Computed values

Q: What does binary-encounter-Bethe (BEB) theory on G0W0 levels//ωB97X-D3(BJ) give for gaseous SrI (name: strontium monoiodide) (remark: not checked against measurements)?
A: The electron energy at which the ionization cross section peaks is 38 eV.